DFT results

We ran DFT-r2SCAN on rhombohedral ScBN₂ [#166] and found that its density is 2.96 g/cm³, its energy above competing phases is 226 meV/atom and its cohesive energy is 6.50 eV/atom.
We ran r²SCAN+rVV10 on tetragonal ThNBr [#129] and found that its density is 8.52 g/cm³, its energy above competing phases is -339 meV/atom and its cohesive energy is 6.48 eV/atom.
We ran DFT-r2SCAN on cubic BeCuP [#216] and found that its density is 4.56 g/cm³, its energy above competing phases is 78 meV/atom and its cohesive energy is 3.85 eV/atom.
When tetragonal Sr₃SiO₅ [#140] is calculated with DFT-r2SCAN, the density is 4.83 g/cm³, the energy above competing phases is 11 meV/atom and the cohesive energy is 5.91 eV/atom.
We ran DFT-r2SCAN on triclinic Ti₄Sr₃F₁₈ [#2] and found that its density is 3.56 g/cm³, its energy above competing phases is 74 meV/atom and its cohesive energy is 5.40 eV/atom.
We ran r²SCAN+U on Mn9O8F2 [P2] and found that its density is 4.04 g/cm³ and its energy above competing phases is 92 meV/atom.
When TiO2 (phase not stated) is measured, the cohesive energy is 6.45 eV per atom (heats of formation). When TiO2 (rutile, P42/mnm) is measured, the density is 4.24 g/cm³ (specific gravity of mineral). When tetragonal TiO₂ [#139] is calculated with DFT-r2SCAN, the density is 3.73 g/cm³, the energy above competing phases is 44 meV/atom and the cohesive energy is 6.73 eV/atom.
We ran r²SCAN+rVV10 on monoclinic Ga₂LiBrCl₆ [#9] and found that its density is 2.80 g/cm³, its energy above competing phases is 4 meV/atom and its cohesive energy is 3.18 eV/atom.